formula & symmetry & functional & dip position in the reflection spectrum [nm] & reflectivity at the dip [%] \\
\hline
Sr$_2$CaGe$_2$N$_2$ & No. 11 & DFT (r2SCAN) & 430 & 29 \\
ScNiRu2C & P4/mmm & DFT (r2SCAN) & 490 & 48 \\
LaAl$_6$ & No. 125 & DFT (r2SCAN) & 640 & 63 \\
Y$_2$ScAuC & No. 123 & DFT (r2SCAN) & 420 & 33 \\
MgHfPdCu & No. 216 & DFT (r2SCAN) & 560 & 35 \\
Hf$_4$RhIr$_3$ & No. 139 & DFT (r2SCAN) & 460 & 34 \\
Mg$_3$HfZn$_4$ & No. 139 & DFT (r2SCAN) & 480 & 56 \\
LuSi & No. 63 & DFT (r2SCAN) & 660 & 38 \\
CePt & No. 63 & DFT (r2SCAN) & 730 & 38 \\
Ba$_2$GaSi & No. 38 & DFT (r2SCAN) & 620 & 39 \\
La$_2$Au$_4$Ga$_3$Ge & No. 115 & DFT (r2SCAN) & 400 & 41 \\
ScRh$_2$PtB & No. 123 & DFT (r2SCAN) & 620 & 54 \\
ZrNiIrIn & No. 216 & DFT (r2SCAN) & 600 & 39 \\
Ca$_4$ScAg$_5$ & No. 123 & DFT (r2SCAN) & 740 & 60 \\
Ba$_3$Pd$_3$Al & No. 63 & DFT (r2SCAN) & 400 & 38 \\
SiAsPo$_3$ & No. 148 & r2SCAN+rVV10 & 700 & 57 \\
WTe2 & C2/m & r2SCAN+rVV10 & 690 & 34 \\
Sc$_2$MgMnC & No. 123 & DFT (r2SCAN) & 700 & 46 \\
Hf$_3$SnC & No. 63 & DFT (r2SCAN) & 470 & 40 \\
Lu$_2$Cu$_2$In & No. 127 & DFT (r2SCAN) & 480 & 42 \\
Y$_4$InSn$_3$ & No. 25 & DFT (r2SCAN) & 690 & 40 \\
SrPt$_4$In & No. 216 & DFT (r2SCAN) & 500 & 55 \\
La$_2$RuIn$_3$ & No. 194 & DFT (r2SCAN) & 400 & 48 \\
Cu3Au-type TiIr$_3$ & - & DFT (r2SCAN) & 740 & 46 \\